DFT results

r2SCAN+rVV10 predicts that a film of cubic Na₂Se (111) on hexagonal MoTe₂ (0001) has a work of separation of 0.259 J/m², a shortest distance across of 3.18 Å and an interface dipole of -0.615 eV. r2SCAN+rVV10 gives Ni(111) on SrMoO4(112) (scheelite structure) a spacing of 1.33 Å.